LaAlO3 [P3m1] by GW (G0W0@PBEsol) -> calculated smallest direct gap 4.118 eV [measured: LaAlO3 (perovskite, R-3c): band gap 5.6 eV]